Simulation summary

At the r2SCAN+rVV10 level, Ru(EtCp)2 adsorbed on bare rutile TiO2(110) (undissociated, 0.87 molecules/nm²) shows a shortest bond from adsorbate C to surface Ti of 2.73 Å, a largest change in Ru-C bond length on adsorption of -0.015 Å and a largest change in C-C bond length on adsorption of 0.015 Å. At the RPBE level, CO on the bare titanium (0001) surface (undissociated, 0.84 molecules/nm²) (remark: the slab's magnetism is unchecked) shows a shortest bond from adsorbate C to surface Ti of 1.97 Å. According to rev-vdW-DF2, CH2NH2 adsorbed on N/Ti-terminated TiN(100) has a shortest bond from adsorbate C to surface Ti of 2.24 Å, a shortest bond from adsorbate N to surface Ti of 2.27 Å, a C-H bond length within the adsorbate of 1.10 Å, a C-N bond length within the adsorbate of 1.52 Å and a N-H bond length within the adsorbate of 1.02 Å. According to rev-vdW-DF2, CO adsorbed on the silicon-terminated (021) face of the C49 polymorph of TiSi2 (a axis shortest, b axis longest) has a shortest bond from adsorbate C to surface Ti of 2.09 Å and a C-O bond length within the adsorbate of 1.16 Å. According to rev-vdW-DF2, CCCC adsorbed on Al-terminated γ-TiAl(110) has a shortest bond from adsorbate C to surface Ti of 2.02 Å, a shortest bond from adsorbate C to surface Al of 1.98 Å and a longest C-C bond length within the adsorbate of 1.41 Å.